First-principles data

When CsGdSeS (space group P-6m2) is calculated with r2SCAN+rVV10, the electron density of states mass is 1.0 m_e, the effective density of conduction states at 300 K is 2.5e+19 per cm³, the distance to the next conduction band of its spin is 0.00 eV, the hole mass is 1.2 m_e, the hole density of states mass is 3.4 m_e and the effective density of valence states at 300 K is 1.6e+20 per cm³.

When tetragonal ScSn (space group I4$_1$/amd, tetragonal) is calculated with DFT (r2SCAN), the states at the Fermi level is 0.27 per eV per atom.

We ran DFT (r2SCAN) on monoclinic Ca$_2$Ag$_3$Ge$_2$ (space group C2/m, monoclinic) and found that its width of hyperbolic range is 0.00 eV and its mean interband ε2 from 800 to 2500 nm is 30.

When monoclinic Ca$_3$Ag$_4$In$_7$ (space group C2/m, monoclinic) is calculated with DFT (r2SCAN), the formation energy is -0.36 eV/atom.

We ran DFT (r2SCAN) on orthorhombic Ca$_2$Mg$_5$Ag$_4$ (space group Fmmm, orthorhombic) and found that its mean Bader charge (Ca) is 1.39 e, its mean Bader charge (Mg) is 1.22 e and its mean Bader charge (Ag) is -2.23 e.

We ran r2SCAN+U on SrMo2O2(P2O7)2 (space group P21/c) and found that its mean Bader charge (Sr) is 1.75 e, its mean Bader charge (Mo) is 2.73 e, its mean Bader charge (P) is 3.89 e and its mean Bader charge (O) is -1.42 e.

When monoclinic lithium copper pyrophosphate (space group C2/c, monoclinic) is calculated with r2SCAN+U, the Curie Weiss temperature is -8.1 K.

When tetragonal Hf$_2$TiNbO (space group P4/mmm, tetragonal) is calculated with DFT (r2SCAN), the bulk modulus is 163 GPa.

When BiCr(PO4)2 (space group P-3m1) is calculated with hybrid DFT (HSE06), the calculated least direct gap is 4.88 eV and the calculated band gap with spin-orbit coupling is 4.26 eV.

We ran DFT (r2SCAN) on monoclinic Sc$_3$Pt$_7$Si$_4$ (space group C2/m, monoclinic) and found that its colour CIELAB (L*) is 75, its colour CIELAB (a*) is 0.00, its colour CIELAB (b*) is 1 and its colour CIELAB (C*) is 1.

We ran r2SCAN+rVV10 on rhombohedral ordered Mg$_{0.25}$Cd$_{0.75}$Br$_2$ (space group R-3m, rhombohedral) and found that its field gradient Vzz (Mg) is 0.08 ×10²¹ V/m², its field gradient's asymmetry (Mg) is 0.00, its quadrupole coupling size (Mg) is 0.386 MHz, its highest NQR line (Mg) is 0.116 MHz, its field gradient Vzz (Cd) is 1.20 ×10²¹ V/m² and its field gradient's asymmetry (Cd) is 0.23.

We ran DFT (r2SCAN) on hexagonal BaCo$_2$In$_9$ (space group P6/mmm, hexagonal) and found that its width of hyperbolic range is 0.00 eV and its mean interband ε2 from 800 to 2500 nm is 41.

We ran DFT (r2SCAN) on tetragonal Hf$_4$RhAl (space group I422, tetragonal) and found that its formation energy is -0.43 eV/atom.

When monoclinic Hf$_4$CuGe$_4$ (space group C2/m, monoclinic) is calculated with DFT (r2SCAN), the interband ε2 (0.5 eV) is 22, the interband ε2 (0.75 eV) is 29, the interband ε2 (1 eV) is 33, the interband ε2 (1.25 eV) is 28, the interband ε2 (1.5 eV) is 25 and the interband ε2 (2 eV) is 18.

We ran DFT (r2SCAN) on orthorhombic Y$_2$ScSe$_3$ (space group Immm, orthorhombic) and found that its bulk modulus is 85 GPa.

When cubic YCuAgAl (space group F-43m, cubic) is calculated with DFT (r2SCAN), the interband ε2 (0.5 eV) is 15, the interband ε2 (0.75 eV) is 22, the interband ε2 (1 eV) is 28, the interband ε2 (1.25 eV) is 23, the interband ε2 (1.5 eV) is 19 and the interband ε2 (2 eV) is 16.

When Ba6Nb5S17 (space group P1) is calculated with r2SCAN+rVV10, the distance to the next valence band of its spin is 0.66 eV.

We ran r2SCAN+rVV10 on monoclinic Ba$_{10}$In$_2$N$_3$ (space group C2/m, monoclinic) and found that its formation energy is -0.53 eV/atom.

We ran DFT (r2SCAN) on orthorhombic LaPd$_2$Ga$_5$ (space group Immm, orthorhombic) and found that its calculated band gap is 0.00 eV.

We ran r2SCAN+rVV10 on monoclinic Pt$_3$IrTe$_8$ (space group C2/m, monoclinic) and found that its electrons per atom (filled shells, Pt 5d) is 8.8, its band centre from the Fermi level (filled shells, Pt 5d) is -4.23 eV, its electrons per atom (filled shells, Ir 5d) is 8.0, its band centre from the Fermi level (filled shells, Ir 5d) is -3.06 eV, its electrons per atom (filled shells, Te 5s) is 1.9 and its band centre from the Fermi level (filled shells, Te 5s) is -11.92 eV.

We ran r2SCAN+U on orthorhombic KTiF$_4$ (space group Pnma, orthorhombic) and found that its elastic constant (C44) is 17.0 GPa, its elastic constant (C55) is 9.2 GPa and its elastic constant (C66) is 23.8 GPa.

We ran r2SCAN+rVV10 on monoclinic Ca$_2$YAgSe$_4$ (space group P2/m, monoclinic) and found that its elastic constant (C46) is 8.5 GPa.

We ran r2SCAN+rVV10 on monoclinic PuBr$_2$Cl$_6$ (space group C2/c, monoclinic) and found that its electron density of states mass is 10 m_e, its effective density of conduction states at 300 K is 8.1e+20 per cm³, its distance to the next conduction band of its spin is 0.00 eV, its distance to the conduction bottom of the other spin is 1.12 eV, its hole mass is 4.3 m_e and its hole density of states mass is 5.8 m_e.

We ran DFT (r2SCAN) on tetragonal Hf$_2$NbB$_2$ (space group P4/mbm, tetragonal) and found that its states at Fermi level with spin-orbit coupling is 0.73 per eV per atom and its cohesive energy with spin-orbit coupling is 6.73 eV/atom.

We ran r2SCAN+rVV10 on triclinic C$_{12}$H$_{11}$N$_3$O$_7$ (space group P-1, triclinic) and found that its formation energy is -0.19 eV/atom.

We ran DFT (r2SCAN) on tetragonal Ba$_4$Mg (space group I4/mmm, tetragonal) and found that its permittivity at 633 nm (ε1) is -4.0 and its permittivity at 633 nm (ε2) is 9.1.

When CsEuMgTe3 (space group Cmcm) is calculated with r2SCAN+rVV10, the formation energy is -1.35 eV/atom.

When monoclinic CaNiNpO$_6$ (space group C2/c, monoclinic) is calculated with r2SCAN+U, the quadrupole coupling size (Ni) is 16.0 MHz and the highest NQR line (Ni) is 8.01 MHz.

When monoclinic CaIrZnIn (space group C2/m, monoclinic) is calculated with DFT (r2SCAN), the states at the Fermi level per eV per atom of its element (Ca 3d) is 0.35, the states at the Fermi level per eV per atom of its element (Ir 5d) is 0.53, the states at the Fermi level per eV per atom of its element (Zn 3d) is 0.015, the states at the Fermi level per eV per atom of its element (In 5s) is 0.079 and the states at the Fermi level per eV per atom of its element (In 5p) is 0.55.

We ran DFT (r2SCAN) on BaCrSe2F (space group P21/m) and found that its net magnetic moment is 0.60 μB/atom.

When NaLa2IrO6 (space group P21/c) is calculated with DFT (r2SCAN), the Curie Weiss temperature is 9.5 K.

We ran r2SCAN+rVV10 on triclinic C$_{13}$H$_{14}$FNO$_6$ (space group P-1, triclinic) and found that its field gradient Vzz (N) is -2.29 ×10²¹ V/m², its field gradient's asymmetry (N) is 0.20, its quadrupole coupling size (N) is 1.13 MHz, its highest NQR line (N) is 0.903 MHz, its field gradient Vzz (F) is 30.1 ×10²¹ V/m² and its field gradient's asymmetry (F) is 0.02.